First-principles data

crystal  symmetry  case  method  remark  result
YIn2SnSe4  P2/m, no. 10  -  GGA-PBEsol  -  density of states N(E) averaged over approximately EF ± 0.4 eV 0.331 states/eV per atom
RhPt3In  -  thin (001)-oriented layer, thickness ≈ 8 Å, indexed as {110} in the underlying tetragonal cell, Cd substituted for the outermost In  rev-vdW-DF2  -  E_vac − EF 5.31 eV
Ba6IrO2  C2/m, no. 12  calcium dopant on a barium site (next to 3 O), 1-in-18 replacement  r2SCAN+SOC  -  density of states N(E) averaged over approximately EF ± 0.4 eV 0.654 states/eV per atom
Zr3W2  Fmmm, no. 69  -  SOGGA  -  computed band gap 0.00 eV
rock-salt SnAs  -  -  GGA-PBEsol  -  average volume per atom 23.3 A^3/atom
GeSi11  R3  neutral H interstitial, 48-atom cell, Si-rich  PET-OMat-S (machine-learned potential)  -  ΔEf 1.25 eV
TaRh2Zn  I4/mmm, no. 139  (100) surface, d_slab = 8.1 Å  r²SCAN  -  E_vac − EF 4.63 eV
BeAg2SiS4  I-4, no. 82  boron dopant on a silicon site, 1-in-5 replacement  HSE06  -  computed max. energy gap near EF 3.381 eV; computed HOMO-LUMO energy gap ΔEHL 0.000 eV
Ta3Au  P4/mmm  (110) surface, 4.8 Å film  r2SCAN+rVV10  doubtful: it includes the strain energy of another functional's geometry  surface energy σ 2.43 J/m^2
ZrCo4Ge6  I-42m, no. 121  (001) surface, d_slab = 12.8 Å  N12  doubtful: it includes the strain energy of another functional's geometry  surface energy σ 1.51 J/m^2
MgNiP  P6_3/mmc, no. 194  sulfur dopant on a phosphorus site, 1-in-8 replacement  rVV10  doubtful: it includes the strain energy of another functional's geometry  substitution energy E_sub -0.56 eV
MgAgZn2Se4  I-42m, no. 121  mercury dopant on a zinc site, 1-in-8 replacement  r²SCAN  -  lattice parameter a 5.699 Å; c lattice constant 12.22 Å; average distance from the dopant site to its 4 nearest neighbors 2.637 Å; relative change in volume per atom 1.667 %
LiEuO2  Pnma, no. 62  (100) surface, d_slab = 16.9 Å  HSE06  -  largest local magnetic moment (spin contribution) 5.950 μB
ZrMoN  P4/nmm, no. 129  (101) surface, d_slab = 11.8 Å  MVS  -  E_vac − EF 4.10 eV
MgPb2S2Se  P3m1, no. 156  (11-20) surface, d_slab = 4.1 Å  r²SCAN  -  E_vac − E_VBM 5.42 eV
InCoF6  R-3, no. 148  -  OFR2  -  spin polarisation of the electronic states near the Fermi level -83.85 %; largest local magnetic moment (spin contribution) 3.125 μB